We ran transition-state theory on HSE06-D3(BJ)//r2SCAN+rVV10 on the reaction [C4H10O2Si]H* + RuO4 → [C4H10O2Si]ORuO2(OH)* at a full inhibitor layer of butyltrihydroxysilane (bound by Si(nBu)(OH)3 + H* → SiC4H11O2* + H2O; 2.8 per nm²), less one molecule per cell, on amorphous SiO<sub>2</sub> film surface with an areal OH density of 4.1/nm² (lateral cell area 1.45 nm², under 10 Pa of gas) (remark: not checked against measurements; an unconfirmed saddle; its electronic state is in doubt; one patch of a glass that a learned potential made; the slab has a lower form; with estimated vibrations) and found that its log10 of the net rate per site in s⁻¹, ignoring competing reactions (150 °C) is -4.3, its log10 of the net rate per site in s⁻¹, ignoring competing reactions (250 °C) is -3.4 and its log10 of the net rate per site in s⁻¹, ignoring competing reactions (350 °C) is -2.8.